According to revPBE0, Cd8Se3Te5 [P3m1] has a theoretical smallest direct gap of 1.839 eV.

According to r2SCAN, MgSnPAs [I212121] has a theoretical smallest direct gap of 1.367 eV.

According to HSE06+D3(BJ), C7H9N [Fdd2] has a theoretical smallest direct gap of 5.266 eV.

According to AM05, Ca4Ti3O10 [I4/mmm] has a theoretical smallest direct gap of 2.271 eV.

At the HSE06 level, CaTi2O4-type magnesium aluminum oxide shows a theoretical smallest direct gap of 7.148 eV.

As measured, unstrained ZnSiP2 (I-42d) has a smallest direct gap of 3.03 eV (80 K, thermoreflection). According to evGW0@r2SCAN, chalcopyrite-type zinc silicon diphosphide (-2.4% (110) biaxial strain) has a theoretical smallest direct gap of 1.729 eV.

According to DD-r2SCANH, CS2 [P42/mnm] has a theoretical smallest direct gap of 5.781 eV.

According to PBEsol, CaBiSe2Br [C2/m] (+1.5% (001) biaxial strain) has a theoretical smallest direct gap of 1.686 eV.